ordered Cd$_{0.2}$Mg$_{0.8}$O (space group I$\bar{4}$m2) by r2SCAN meta-GGA (remark: without LO-TO splitting) → highest zone-center phonon frequency 659 cm⁻¹
ZnSeF (space group C2), ε$_{biax}$ = +2.4% in the (001) plane by r2SCAN meta-GGA (remark: without LO-TO splitting) → highest zone-center phonon frequency 505 cm⁻¹
rhombohedral NaRuF6 (space group R-3) by SevenNet-l3i5 (machine-learned potential) (remark: doubtful: it relaxed to a cell whose proportions differ from the given one's by over 8%; without LO-TO splitting) → highest zone-center phonon frequency 630 cm⁻¹
BaSr$_{2}$ZrAl$_{2}$O$_{9}$ (space group P$\bar{3}$m1), +1% biaxial strain in (0001), no Poisson relaxation by r2SCAN meta-GGA (remark: without LO-TO splitting) → highest zone-center phonon frequency 753 cm⁻¹